First-principles data

HSE06 on r²SCAN geometries run on amorphous In-Ga-O with In:Ga = 1:5, Ga atom (bonded to 5 O at 1.87 to 2.20 Å), defect-free quenched configuration #8 (remark: such values missed their lab check; a learned potential made the glass) finished: C_Q (e²qQ/h) of ⁷¹Ga = -14.4 MHz